With PBEsol+D3(BJ), we obtain for an Al_{Sn} center (next to 6 S) in Sn2S3Se [P3m1, No. 156] (1 in 8) (remark: doubtful) a cell spin magnetic moment of 0.004 μB and a maximum site-projected spin moment of 0.001 μB. With PBEsol+DMFT, we obtain for a (110)-oriented intermetallic NbRhCoGa surface [F-43m, No. 216] (8.6 Å film) a calculated band gap of 0.0 eV. With GAM, we obtain for intermetallic Cu2InSn [Pmc21, No. 26] (remark: doubtful: it relaxed to a cell whose proportions differ from the given one's by over 8%) a calculated band gap of 0.0 eV. With DFT-PBEsol, we obtain for Pd3PtP2Te6 [P-3m1, No. 164] an average volume per atom of 22 Å³ per atom. Calculations on a (100)-oriented intermetallic Ir8Pd surface [I4/mmm, No. 139] (8.1 Å film) with PET-MAD-S 1.6 (machine-learned potential) yield a surface energy of 3.0 J/m^2. With DFT-PBEsol, we obtain for a (110)-oriented intermetallic V3Cr surface [P4/mmm, No. 123] (6.2 Å film) a surface energy of 3.0 J/m^2. Calculations on an isolated sheet of Hf2Zr2S5Te3 [Pm, No. 6] (3 layers) with rVV10 yield a cleavage energy of 0.4 J/m^2. With DFT-HSE06, we obtain for a (110)-oriented intermetallic Ca8RhAg2 surface [C2/m, No. 12] (10.0 Å film) a calculated band gap of 0.0 eV. With PET-MAD-S 1.6 (machine-learned potential), we obtain for Mg4Au3As (magnesium gold arsenide) [R-3m, No. 166] a C44 of 20.14 GPa, a Hill-averaged Poisson ratio of 0.361, a polycrystalline P-wave velocity of 3.386 km/s, an aggregate shear-wave velocity VS of 1.578 km/s and an elastic Debye temperature θD of 201.3 K. With DFT-r2SCAN, we obtain for a Ge_{Al} center (next to 4 Rh and 4 Ru) in intermetallic RuRhCoAl3 [P4mm, No. 99] (1 in 12) a lattice parameter along the a axis of 2.945 angstrom, a length of lattice vector c of 8.747 angstrom, an average distance from the dopant site to its 8 nearest neighbors of 2.559 angstrom and a volume change per atom of 0.160 %. With DFT-HSE06, we obtain for a (311)-oriented fluorite CaF2 surface (8.2 Å film) an E_vac − E_CBM of 1.2 eV. With HSE12, we obtain for a (100)-oriented InGa4As4Sb surface [Imm2, No. 44] (8.3 Å film) a calculated band gap of 1.6 eV. With WC, we obtain for a Ti_{Sc} center (site 3 of 3) in ScInN2 (scandium indium nitride) [P1, No. 1] (1 in 6) an energy of substitution of 0.9 eV. With DFT-r2SCAN, we obtain for Fr3CuAg2Sb2 (francium copper silver antimonide) [C2/m, No. 12] an electron effective mass of 0.34 m0. Calculations on Lu4S3O4 [Amm2, No. 38] with DFT-PBEsol yield a ΔHf of -2.9 eV atom⁻¹. With rSCAN, we obtain for a (010)-oriented GaAl4PAs4 surface [Cm, No. 8] (8.0 Å film) a VBM depth below vacuum of 5.7 eV. Calculations on Ti4N2PSb [P-6m2, No. 187] with LAK yield a density of states within about 0.4 eV of the Fermi energy of 0.517 states/eV per atom. With r2SCAN+rVV10, we obtain for Fe13CoIr2 [P4/mmm] an average volume per atom of 12 Å³ per atom. With DFT-r2SCAN, we obtain for B2 CoFe [Pm-3m] a density of states within about 0.4 eV of the Fermi energy of 0.410 states/eV per atom, a spin polarization near the Fermi level of -36.80 % and a maximum site-projected spin moment of 3.102 μB. In experiments on it, the ordered moment is 3.05 μB (ordered CsCl type, for Fe, approximate). With DFT-PBEsol, we obtain for the (10-11) surface plane of Mo3N2 (molybdenum nitride) [R-3m, No. 166] (7.3 Å film) a work function of 4.7 eV. With DFT-r2SCAN, we obtain for the (100) surface plane of SrNi2Sb2 (strontium nickel antimonide) [P4/nmm, No. 129] (4.5 Å film) a density of states within about 0.2 eV of the Fermi energy of 0.762 states/eV per atom. With BEEF-vdW, we obtain for intermetallic Ta3Mo4Cr [P4/mmm, No. 123] a density of states within about 0.4 eV of the Fermi energy of 0.616 states/eV per atom. Calculations on BeZn3Se3S [R3m, No. 160] with OFR2 yield an average volume per atom of 20 Å³ per atom. With PBEsol+DMFT, we obtain for intermetallic VPt [P4/mmm, No. 123] a largest paramagnetic-state d-shell local moment at long times of 0.295 μB, a maximum equal-time d-shell moment of 1.927 μB and a mass enhancement factor of 1.364. Calculations on the (11-20) surface plane of GdCuGe (gadolinium copper germanide) [P63/mmc, No. 194] (6.3 Å film) with DFT-HSE06 (remark: doubtful: it includes the strain energy of another functional's geometry) yield a surface energy of 1.6 J/m^2. With N12-SX, we obtain for a Lu_{Sc} center in a sheet of ScI3 (scandium iodide) (1 in 8) a VBM depth below vacuum of 6.8 eV. With HSE06+D3, we obtain for an isolated sheet of Bi3Sb3S4Te5 [P1, No. 1] (1 layer) (remark: doubtful) a VBM depth below vacuum of 5.5 eV. Calculations on a neutral Vac_{Sr} center in intermetallic SrCa3Zn2 [P4mm, No. 99] (24-atom cell, from the pure elements) with PBEsol+D3(BJ) (remark: doubtful: it includes the strain energy of another functional's geometry) yield a ΔEf of 2.0 eV. With DFT-PBEsol, we obtain for S substituting for Se in rock-salt YSe [Fm-3m] (1 in 27) a density of states within about 0.4 eV of the Fermi energy of 0.447 states/eV per atom. Calculations on the (010) surface of orthorhombic NiGe [Pnma] (5.1 Å film) with r2SCAN+rVV10 yield a density of states within about 0.4 eV of the Fermi energy of 0.521 states/eV per atom. With r2SCAN+D3(BJ)-ATM+SOC, we obtain for the (10-11) surface of hexagonal La2O3 [P-3m1] (8.9 Å film) (remark: doubtful: it includes the strain energy of another functional's geometry) a surface energy of 1.4 J/m^2. With DFT-r2SCAN, we obtain for intermetallic Ta6W5Mo [Immm, No. 71] a density of states within about 0.4 eV of the Fermi energy of 0.755 states/eV per atom, an arithmetic mean of the Voigt and Reuss shear moduli of 66.70 GPa, an E_Hill of 184.0 GPa, a Hill-averaged Poisson ratio of 0.380, a polycrystalline P-wave velocity of 4.452 km/s and an aggregate shear-wave velocity VS of 1.961 km/s.